HfZrO4 [Pc], La on Zr's site next to Sc on Hf's site, polar orthorhombic phase, Hf and Zr in alternate (001) planes, charge -1, spin 1/2, about C1 symmetry, nucleus: Zr with 7 O at 2.03 to 2.28 Å, 2.09 Å from the atom with the most spin
functional: r2SCAN on HSE06 geometries
remark: this charge is never the stable one; the isotropic part lacks core polarization; in a test radical the isotropic part was over 25% off the all-electron value
axial ⁹¹Zr hyperfine coupling b (A∥ = a + 2b): -0.56 MHz

monoclinic ZrO2 [P21/c], Ga on Zr's site next to N on O's site, charge -1, spin 1/2, on the O site with 3 Zr at a mean 2.09 Å, about C1 symmetry, nucleus: Zr with 6 O at 2.04 to 2.27 Å and 1 N at 2.20 Å, 2.2 Å from the atom with the most spin
functional: HSE06
remark: this charge is never the stable one; the isotropic part lacks core polarization
axial ⁹¹Zr hyperfine coupling b (A∥ = a + 2b): -1.07 MHz